At the DFT (r2SCAN) level, rhombohedral Zr2Nb3N5 (R-3m) (at 20 GPa) shows a density of states within about 0.2 eV of the Fermi level of 0.377 states/eV per atom.